Task: estimate the r2SCAN on r2SCAN+rVV10 geometries result for a C atom (in C9H21O3Ti; bonded to 3 H and C; one of 6 alike) of the adsorbed product of the step N-H* + Ti(OiPr)4 → N-Ti(OiPr)3* + iPrOH on TiN(111) with a full NH adlayer extending the nitrogen sublattice (surface coverage 1.08 nm⁻²) (remark: an idealized termination; the product may have lower forms; the hole is probably overscreened in this small cell).
Answer: Bader charge on core-ionised C, counting the hole's positive charge -1.12 e and adsorbate's uptake of Bader electrons in response to core ionisation (overstates the charge transfer) 0.60

Q: What does r2SCAN on r2SCAN+rVV10 geometries give for a C atom (bonded to 3 H and O; one of 4 alike) of intact adsorbed Ti(OMe)4 on amorphous HfO₂ with 6.7 OH groups/nm² (surface coverage 0.84 nm⁻²) (remark: one small patch, and a learned potential made the glass; a bond of the surface opens)?
A: The atoms-in-molecules (AIM) charge on C in the ground state is 0.46 e, the Bader charge on core-ionised C, counting the hole's positive charge is -0.57 e, the adsorbate's uptake of Bader electrons in response to core ionisation (overstates the charge transfer) is 0.17 and the range of initial-state C 1s core-level shifts among like atoms (max − min) is 0.58 eV.

Q: What does r2SCAN on r2SCAN+rVV10 geometries give for a C atom (bonded to 3 H and C; one of 4 alike) of intact adsorbed (di-sec-butylamino)silane on bare (111)-oriented copper surface (surface coverage 1.14 nm⁻²)?
A: The atoms-in-molecules (AIM) charge on C in the ground state is 0.03 e and the range of initial-state C 1s core-level shifts among like atoms (max − min) is 0.19 eV.

Task: estimate the r2SCAN on r2SCAN+rVV10 geometries result for a C atom (bonded to 2 H, N and C; one of 4 alike) of intact adsorbed Hf(NEtMe)4 on bare Mo(110) (coverage 0.65 per nm²).
Answer: atoms-in-molecules (AIM) charge on C in the ground state 0.32 e, Bader charge on core-ionised C, counting the hole's positive charge -0.76 e, adsorbate's uptake of Bader electrons in response to core ionisation (overstates the charge transfer) 0.56 and range of initial-state C 1s core-level shifts among like atoms (max − min) 0.48 eV

Task: estimate the DFT-r2SCAN result for the Ge–C complex (Ge_Si–C_Si) in 4H-silicon carbide (4H, 0 charge state, two Si sites coordinated by 4 C (1.89–1.90 Å) and by 4 C (1.88–1.89 Å) respectively).
Answer: net Bader charge of one carbon atom located 1.0 Å from the centre of the defect -1.72 e, net Bader charge of one carbon atom located 1.5 Å from the centre of the defect 0.10 e, net Bader charge of one carbon atom located 2.2 Å from the centre of the defect -2.48 e, q_Bader(C) averaged over 2 atoms 2.3 Å from the defect center -2.03 e, q_Bader(Si) averaged over 2 atoms 2.6 Å from the defect center 2.74 e and mean Bader charge on the 2 C atoms in the lower-valued of 2 groups at 3.1 Å from the defect centre -2.47 e

Task: estimate the r2SCAN on r2SCAN+rVV10 geometries result for a C atom (bonded to 2 H, N and C; C-N 1.46 Å, C-C 1.52 Å; one of 7 alike) of intact adsorbed Hf(NEt2)4 on amorphous SiO2 with 4.1 F per nm² (coverage 0.69 per nm²) (remark: one small patch, and a learned potential made the glass; the surface is metastable, as it has a lower form).
Answer: atoms-in-molecules (AIM) charge on C in the ground state 0.42 e, Bader charge on core-ionised C, counting the hole's positive charge -0.73 e, adsorbate's uptake of Bader electrons in response to core ionisation (overstates the charge transfer) 0.07 and range of initial-state C 1s core-level shifts among like atoms (max − min) 0.49 eV

Q: What does r2SCAN on r2SCAN+rVV10 geometries give for a C atom (in a molecule with no bond to the surface; bonded to 3 H and N; one of 6 alike) of intact adsorbed HfCp(NMe2)3 on (0001)-oriented β-Si₃N₄ with surface concentrations of 6.0 × 10¹⁴ NH₂/cm² and 6.0 × 10¹⁴ NH/cm² (surface coverage 0.67 nm⁻²)?
A: The atoms-in-molecules (AIM) charge on C in the ground state is 0.38 e, the Bader charge on core-ionised C, counting the hole's positive charge is -0.74 e, the adsorbate's uptake of Bader electrons in response to core ionisation (overstates the charge transfer) is 0.04 and the range of initial-state C 1s core-level shifts among like atoms (max − min) is 0.19 eV.